Within PET-OMat-S (machine-learned potential), the V_Ga× defect (site 1 of 2) in GaInN2 in P3m1 (32-atom cell, from the pure elements) is found to have a formation enthalpy of 6.16 eV.

The Al_In× defect in AlGaIn2O6 in P-6m2 (30-atom cell, from the pure elements) was studied in LDA (remark: doubtful: it includes the strain energy of another functional's geometry), where its formation enthalpy equals -2.98 eV.

Within PBEsol, the V_Ta× defect in Co2TaZr2Si3 in Cmc2_1 (48-atom cell, from the pure elements) is found to have a formation enthalpy of 3.46 eV.

The V_Ir× defect in PtIrSi2 in Pmc2_1 (32-atom cell, from the pure elements) was studied in PBEsol, where its formation enthalpy equals 2.48 eV.